First-principles data

Q: What does DFT (PBE) give for Ca2Hf2SiCl5 (space group Immm) (remark: doubtful)?
A: The density of states within about 0.2 eV of the Fermi energy is 0.221 states/eV per atom.